Simulation summary

We ran r2SCAN on intermetallic MnRh₆Zn₅ (space group Cmmm, #65) and found that its net magnetic moment is 0.0 μB/atom. We ran r2SCAN on PrAsTe (space group Pnma) (remark: 4f moments left out) and found that its net magnetic moment is 0.0 μB/atom. When intermetallic Co₄Al (space group I4/m, #87) is calculated with r2SCAN, the net magnetic moment is 1.3 μB/atom. We ran HSE06 on the aluminum tantalum oxide AlTaO₄ (space group Pbcn, #60) and found that its net magnetic moment is 0.0 μB/atom. We ran HSE06 on Hg₃SSe₂ (space group Cc, #9) and found that its net magnetic moment is 0.0 μB/atom. When Ag₁₆B₁₅LuSe₃₂ (space group I4̄, #82) is calculated with r2SCANh, the net magnetic moment is 0.0 μB/atom. When the lanthanum zirconium nitride LaZrN₂ (space group R3̄m, #166) is calculated with r2SCAN+rVV10, the net magnetic moment is 0.0 μB/atom. When CdHg₂S₂Se (space group Imm2, #44) is calculated with r2SCAN+rVV10, the net magnetic moment is 0.0 μB/atom. We ran HSE06 on the calcium zirconium oxide CaZrO₃ (space group R3c, #161) and found that its net magnetic moment is 0.0 μB/atom. We ran r2SCAN on the hafnium niobium aluminum carbide HfNb₃Al₂C₂ (space group P6₃/mmc, #194) and found that its net magnetic moment is 0.0 μB/atom. We ran r2SCAN on the yttrium silver telluride Y₂AgTe (space group Cmcm, #63) and found that its net magnetic moment is 0.0 μB/atom. When intermetallic FePt₅ (space group Cmmm, #65) is calculated with r2SCAN, the net magnetic moment is 0.9 μB/atom. We ran r2SCAN on the thallium copper oxide TlCu₂O₂ (space group Imma, #74) and found that its net magnetic moment is 0.0 μB/atom. We ran HSE06 on the potassium strontium niobium chloride K₂SrNb₆Cl₁₈ (space group R3̄, #148) and found that its net magnetic moment is 0.0 μB/atom. We ran r2SCAN+rVV10 on PPuS₄ (space group P1̄, #2) (remark: the magnetic order is undecided) and found that its net magnetic moment is 0.8 μB/atom. We ran r2SCAN+D4 on the yttrium aluminum carbide Y₃AlC₃ (space group Pmma, #51) and found that its net magnetic moment is 0.0 μB/atom. When the barium zirconium oxide Ba₂Zr₇O₁₆ (space group R3̄, #148) is calculated with HSE06, the net magnetic moment is 0.0 μB/atom. When La2C2Se (space group C2/c) is calculated with PBEsol, the net magnetic moment is 0.0 μB/atom. When Mo5C2 (space group C2/c) is calculated with PBEsol, the net magnetic moment is 0.0 μB/atom. When the lithium iron germanide LiFe₆Ge₅ (space group R3̄m, #166) is calculated with r2SCAN, the net magnetic moment is 0.0 μB/atom. We ran r2SCANh on Al₃₅As₁₈P₁₈W (space group Pm, #6) (remark: the magnetic order is undecided) and found that its net magnetic moment is 0.0 μB/atom. When the bismuth cobalt tantalum oxide Bi₁₂CoTa₃O₂₈ (space group P1, #1) is calculated with r2SCAN, the net magnetic moment is 0.0 μB/atom. When LiAg7B24O40 (space group P1) is calculated with r2SCANh, the net magnetic moment is 0.0 μB/atom. We ran r2SCAN on intermetallic BaPt₂In₃ (space group P6/mmm, #191) and found that its net magnetic moment is 0.0 μB/atom.